Computed values

Formula & Case & Theory & Closest-contact distance between adsorbate I and surface S atoms not bonded to each other [angstrom] & Largest I-Si bond length change upon adsorption [angstrom] & Largest Si-H bond length change upon adsorption [angstrom] \\
\hline
SiH$_2$I$_2$/freestanding 1L-MoS$_2$ with V_S in the top S plane at a concentration of 1 per 16 sites of that plane & undissociated, 0.72 molecules/nm² & r2SCAN+rVV10 & 3.90 & 0.006 & 0.002 \\